* Σ29 (520)[001] symmetric tilt grain boundary in CsCl-type NiAl: LAK + Landauer transport (remark: the same calculation in r2SCAN missed its lab check on pure metals' clean boundaries) area-specific resistance 0.870 fΩ m², mean reflection coefficient for electrons 46.6 %, Landauer conductance per unit cross-sectional area 0.5362 ×10¹⁵ S/m²
* F_O defect in a-In-Zn-O (In/Zn = 5/1), +1 charge state, F as fluoride coordinated to Zn (1.93 Å) and In (2.09 Å): DFT-r2SCAN (remark: a learned potential made the glass) harmonic frequency of the defect's highest localized mode with the host clamped 476 1/cm, Bader charge q_Bader of that F -0.78 e
* amorphous HfO2 with 6.7 F/nm², reaction HfCl* + F* + HCl(g) → HfCl2* + HF(g) at a top Hf atom (originally bonded to 5 F and 1 O), lateral cell area of 1.19 nm²: r2SCAN+rVV10 (remark: not checked against measurements; a state may be metastable; one patch of a glass that a learned potential made; the surface is metastable, as it has a lower form) reaction energy of the ligand's uptake 0.26 eV
* a-InGaZnO (In:Ga:Zn = 3:1:2), O atom (bonded to 3 In and 1 Zn; 2.76 Å from the defect) at an O vacancy (charge 0; the missing O was bonded to 1 In and 3 Zn; nearest metals In at 1.7 Å, Zn at 2.0 Å, Zn at 2.3 Å, Zn at 2.5 Å and Zn at 3.4 Å): LAK on r2SCAN geometries (remark: such values missed their lab check; a learned potential made the glass; it may ionize in a larger cell) ¹⁷O QCC (C_Q) -3.04 MHz
* dissociative (e,2e) reaction of gas-phase NF2Cl leading to neutral NF2 and the Cl⁺ ion: ωB97M-V//ωB97X-D3(BJ) (remark: not checked against measurements) thermochemical reaction threshold ΔE(0 K) 14.49 eV
* Co(CH3CH(CH2)NC(CH3)NCH(CH3)CH3)(iPr-amd) adsorbed on Co(0001), iPr-amd: N,N'-diisopropylacetamidinate: optB88-vdW//rev-vdW-DF2 (remark: the same calculation in rev-vdW-DF2 missed its lab check) energy of formation from Co(s), CH4(g), NH3(g) and H2(g) 11.80 eV
* β-Si3N4, S replacing N (S_N), substitutional on Wyckoff letter c (multiplicity 2), silicon coordination number 3, mean neighbour distance 1.73 Å: r2SCAN with HSE06 band edges (remark: the host's gap may be too narrow; this method missed its lab check) (1−/1+) level relative to the valence band maximum 3.96 eV, (1−/1+) level's depth below the conduction band minimum 1.81 eV
* aqueous [Ni(C7H6N2)(H2O)5]²⁺, octahedral, triplet, ligand bound by 1 ring N, protonated at ring N; ligand, in any protonation state: benzimidazole: ωB97M-V/SMD//B3LYP-D4 with no outer waters Ni-N(ring) bond order (Wiberg) 0.25, minimum nickel–water Wiberg bond index 0.15, highest WBI among the Ni–H2O bonds 0.16
* Σ31 (7-32)[11-2] symmetric tilt grain boundary in diamond-cubic Si: DFT-r2SCAN (remark: may depend on the cell's size) site-to-nucleus distance of the largest interstitial site 2.72 Å
* gaseous RuF(NH2)⁺, quartet, cation of: amidofluororuthenium: ωB97M-V//ωB97X-D3(BJ) (remark: the doublet is spin-contaminated, so the true gap may differ much) electronic spin-state splitting E_doublet − E_quartet 0.17 eV
* aqueous In(OH)2(H2O)-OIn(OH)2(H2O) + H2PO4⁻ reaction (In–O cleavage, In2O3 cluster model), microsolvated by 3 additional H2O, etchant at 1 M, associative route (new group binds the metal first), not the lowest identified: r2SCAN-D4/SMD//B3LYP-D4 (remark: this method missed its lab check; rough, as a constrained structure stands in for a saddle; the metal has fewer neighbors than in many solids, so may react far more easily than its film; the metal may hold too few waters; ωB97M-V's barriers on metals are below measured ones; forms with a further bridge, which can be much lower, were left out) ΔG‡ at 25 °C (maximum rise in G from the reactants or any prior minimum) 45.9 kJ mol⁻¹
* amorphous InGaZnO4 (cooled at 3 K/ps), O atom (bonded to 3 In and 1 Zn; 2.60 Å from the defect) at interstitial H (charge -1; as H on metal; nearest metals Zn at 1.7 Å, Zn at 1.9 Å, In at 2.2 Å, Ga at 2.7 Å and Ga at 3.1 Å): LAK on r2SCAN geometries (remark: such values missed their lab check; a learned potential made the glass; usually not the lowest form at this charge; includes a lasting rearrangement of the glass) ¹⁷O QCC (C_Q) -2.28 MHz
* H-terminated Ge(110), neutral Si atom on Ge's site, 1.36 nm² slab cell: r2SCAN+rVV10 average bond length between Si in the outermost atomic layer and its host neighbors 2.39 Å, avg. Si-host bond length (Si in atomic layer 2) 2.40 Å, d_mean of the Si–host bonds, Si in the 3rd atomic layer 2.41 Å, mean length of the Si atom's bonds to the host (in the fourth atomic layer) 2.41 Å, mean distance from silicon in the sixth atomic layer to its bonded host neighbours 2.41 Å
* anatase TiO2 with 1 Dy for Ti and 1 interstitial H in 8 formula units, lowest arrangement found, stress-free, space group P1, the ideal anatase cell's axes a ≤ b: DFT-PBEsol (remark: the same calculation in PBEsol on the r2SCAN+rVV10 structure missed its lab check) electronic dielectric constant along a 5.92, high-frequency dielectric constant along b 6.23, electronic (ion-clamped) permittivity along c 5.64
* the reaction CH2CHC* → CHCHC* + H* on Co/Si-terminated CoSi(100): harmonic transition-state theory on r2SCAN+rVV10//rev-vdW-DF2 (remark: the same calculation in rev-vdW-DF2 missed its lab check on barriers; the saddle is mainly another motion than the bond's breaking; the slab's lower magnetic state isn't used) log10(k_1/s⁻¹), forward step, T = 200 °C 5.5, log10(k_1/s⁻¹), forward step, T = 300 °C 6.9, log10(k_1/s⁻¹), forward step, T = 400 °C 7.8, base-10 logarithm of the per-site reverse rate constant in s⁻¹ at 300 °C and unit coverages 7.9
* the gas-phase ion-pair formation e⁻ + AsFCl2 → AsCl2⁺ + F⁻ + e⁻: r2SCAN-D4//ωB97X-D3(BJ) (remark: not checked against measurements) thermochemical reaction threshold ΔE(0 K) 9.88 eV
* alpha-Al2O3, interstitial Cu (Cu_i), charge +2, spin 1/2, about Ci symmetry, nucleus: Al with 6 O at 1.82 to 2.07 Å, 3.7 Å from the atom with the most spin, mean of 4 alike: DFT-HSE06 quadrupole coupling constant C_Q(²⁷Al) 3.15 MHz, asymmetry parameter of the electric-field-gradient (EFG) tensor 0.66, Voronoi atomic spin population ρ 0.002 electrons, N_p↑ − N_p↓ in the atom's PAW sphere 0.001 electrons
* adsorbed H2 on the distorted bare c-TaN(100) surface, adsorbed as the whole molecule, 0.65 per square nanometre: vdW-DF2 (remark: the same calculation in r2SCAN+rVV10 missed its lab check; the thin slab distorts; the surface is metastable, as it has a lower form) adsorbate binding energy E_b (more negative = stronger binding) -0.05 eV
* OH-terminated amorphous SiO2 (4.1 OH nm⁻²), reaction [C2H3O2]* + Mo(C6H6)2 → [C2H3O2]Mo(C6H6)* + C6H6 at a full inhibitor layer of acetic acid (bound by AcOH + OH* → C2H3O2* + H2O; 3.4 per nm²), less one molecule per cell,, lateral cell area: 1.45 nm²: r2SCAN+rVV10 (remark: not checked against measurements; a structure isn't fully relaxed; from a constrained structure, not a true saddle; one patch of a glass that a learned potential made; the slab has a lower form) transition-state energy relative to the separated reactants 1.20 eV
* a-InGaZnO (In:Ga:Zn = 2:1:1), In atom (bonded to 4 O at 2.05 to 2.15 Å), quenched structure 5, no defects: DFT-r2SCAN (remark: such values missed their lab check, which had only other elements; a learned potential made the glass) ¹¹⁵In quadrupolar coupling constant C_Q 369 MHz, EFG tensor asymmetry 0.40
* Ru(0001) with 1 ML of H in fcc sites, C atom (bonded to 3 H and C; one of 2 alike) of intact adsorbed 3-hexyne, θ = 0.99 nm⁻²: r2SCAN+rVV10 (remark: at best metastable, as a reacted form is lower; a bond of the surface opens) length of the C–H bond 1.09 Å, internuclear distance of the carbon-carbon bond 1.53 Å, height along the surface normal, measured from the adsorbate-free slab's topmost heavy atom 3.6 Å
* CsCl-type LiPb, r2SCAN-optimized geometry: r2SCAN+SOC (remark: the lattice has imaginary phonons at 295 K in one or more functionals) average Fermi velocity 12.8 ×10⁵ m/s
* bond-breaking step CHCHC* → CCHC* + hydrogen adatom on rhodium (111) with a preadsorbed CN density of 2.0 nm⁻², simulation cell of 1.01 nm² in the surface plane: r2SCAN+rVV10//rev-vdW-DF2 (remark: not checked against measurements; the slab's lower magnetic state isn't used) ΔE of reaction with adsorbates at infinite separation 0.40 eV
* zinc-blende BN, O replacing N (O_N), charge 0, spin 1/2, about Td symmetry, nucleus: N with 4 B at 1.56 to 1.57 Å, 4.6 Å from the atom with the most spin, mean of 8 alike: DFT-HSE06 (remark: this charge is never the stable one; may not be the lowest state of this charge; not fully relaxed; the cell is far too small for this state) nitrogen-14 hyperfine interaction tensor eigenvalue closest to zero 8.74 MHz, principal component of A(¹⁴N) with the second-largest magnitude 8.74 MHz, largest-magnitude principal value of the ¹⁴N hyperfine tensor 8.76 MHz, core-polarization contribution to the ¹⁴N isotropic hyperfine coupling constant 0.23 MHz